When Pb4 Sn1 Te5 [R-3m, no. 166] is calculated with DFT (r2SCAN), the calculated electronic band gap is 0.9 eV. Measurements on Pb0.8Sn0.2Te (alloy, Fm-3m) find a band gap of 0.21 eV (300 K, p-type, near-surface region, from extrapolation of capacitance curve, electrolyte capacitance-voltage).

When Ba3 Nb1 Se9 Sr1 Ta1 [P3m1, no. 156] is calculated with MACE-MPA-0 (machine-learned potential), the volume is 32 Å3/atom.

When Ag5 Au1 Zn4 [C2, no. 5] is calculated with DFT (r2SCAN), the volume is 16 Å3/atom.

When Cd5 Pb1 Se6 [C2/m, no. 12] is calculated with DFT (r2SCAN), the density ρ is 7.176 g/cm³, the average nearest-neighbour interatomic distance is 2.807 angstrom, the lattice parameter a is 7.055 angstrom, the b is 12.24 angstrom, the lattice parameter c is 7.056 angstrom and the lattice parameter β (conventional cell) is 109.2 °.

We ran DFT (PBEsol) on Mg1 Se2 Sn1 [R-3m, no. 166] (remark: without LO-TO splitting) and found that its maximum zone-center phonon frequency (no LO-TO splitting) is 226 cm⁻¹.

When CrB-type NbB [Cmcm, no. 63] is calculated with optB88-vdW, the mean density of states in a window of roughly ±0.2 eV centred on E_F is 0.241 states/eV per atom and the mean Fermi velocity ⟨v_F⟩ is 5.846 10⁵ m/s.

We ran PET-OMat-S (machine-learned potential) on In1 Mg1 Sc1 Zn1 [Pmmm, no. 47] and found that its wavenumber of the lowest-lying optical phonon at the Brillouin zone centre (negative if imaginary) is 85.53 cm⁻¹.

When Mo1 Si8 V1 W2 [Cmmm, no. 65] is calculated with DFT (r2SCAN), the density ρ is 7.757 g/cm³, the average nearest-neighbour interatomic distance is 2.567 angstrom, the lattice parameter a is 6.363 angstrom, the b is 15.60 angstrom, the lattice parameter c is 3.190 angstrom and the mean V-site bond distance (CN = 10) is 2.563 angstrom.

When Cd2 O4 Sn1 [Pbam, no. 55] is calculated with DFT (PBEsol), the wavenumber of the lowest-lying optical phonon at the Brillouin zone centre (negative if imaginary) is 73.86 cm⁻¹, the direction-averaged lattice contribution to the thermal conductivity at 300 K is 6.138 W/m-K and the average κ_L at 300 K (isotopically pure) is 6.194 W/m-K.

When ordered LaAlSe0.5S1.5 [Pm, no. 6] is calculated with DFT-LDA (remark: doubtful: it includes the strain energy of another functional's geometry), the LaAlSe2–LaAlS2 mixing energy (P21/m endmembers as reference) is 12.54 meV atom⁻¹.

When F6 Pb1 Pt1 [R-3, no. 148] is calculated with DFT (PBEsol), the wavenumber of the lowest-lying optical phonon at the Brillouin zone centre (negative if imaginary) is 85.17 cm⁻¹, the direction-averaged optical dielectric constant is 3.249 and the static refractive index n(0) averaged over directions is 1.802.

When Ru3Cu2Ag [P3m1] is calculated with DFT (PBEsol) (remark: without LO-TO splitting), the maximum zone-center phonon frequency (no LO-TO splitting) is 273 cm⁻¹.

When ordered Cd0.25Hg0.75Te [I-42m, no. 121] (at p = 2 GPa) is calculated with DFT (r2SCAN), the volume is 34 Å3/atom.

When Ca1 Cl4 Cs2 [I4/mmm, no. 139] is calculated with r2SCAN+D4, the wavenumber of the lowest-lying optical phonon at the Brillouin zone centre (negative if imaginary) is 39.44 cm⁻¹, the direction-averaged optical dielectric constant is 2.478, the static refractive index n(0) averaged over directions is 1.574 and the signed birefringence (n_ε − n_ω) is 0.001.

When Zr2N2S [P-3m1] is calculated with PET-OMAD-S (machine-learned potential), the C44 is 98.16 GPa, the isotropic Poisson ratio (VRH) is 0.277, the polycrystalline P-wave velocity is 6.979 km/s, the transverse wave speed c_T in a polycrystalline solid is 3.874 km/s and the Debye temperature from elastic wave velocities is 530.5 K.

We ran DFT (r2SCAN) on Be2SSe [P-4m2] (at 4 GPa) and found that its relative change in volume ΔV/V_0 is -4.107 %.

When F6 Mo1 V1 [R-3, no. 148] (+0.75% uniaxial strain parallel to [11-20]) is calculated with DFT (r2SCAN), the wavenumber of the lowest-lying optical phonon at the Brillouin zone centre (negative if imaginary) is 125.7 cm⁻¹.

When Nb2V2Au3 [P3m1] is calculated with mTASK (remark: not the ground state; doubtful), the net magnetization is 0.6 μB/atom.

When Ag3 Ga1 [Pm-3m, no. 221] is calculated with DFT (PBEsol), the wavenumber of the lowest-lying optical phonon at the Brillouin zone centre (negative if imaginary) is 91.81 cm⁻¹.

When Au1 In3 P2 Te2 [P-4m2, no. 115] is calculated with HISS+SOC, the calculated minimum direct band gap is 0.401 eV and the harmonic mean of the directional hole effective masses is 0.102 m0.

When C1 O1 Zr2 [R-3m, no. 166] (+0.5% uniaxial strain parallel to [0001]) is calculated with DFT (r2SCAN), the volume is 13 Å3/atom.

When ordered In0.75Ga0.25Te [R3m, no. 160] is calculated with r2SCAN+D3(BJ), the harmonic mean of the directional hole effective masses is 0.185 m0.

We ran DFT (PBEsol) on Co2 N1 [Pnnm, no. 58] and found that its mean density of states in a window of roughly ±0.2 eV centred on E_F is 0.876 states/eV per atom.

When Au1 O2 Sc1 [R-3m, no. 166] (+2% equibiaxial strain in (0001)) is calculated with hybrid DFT (HSE06), the calculated electronic band gap is 3.1 eV.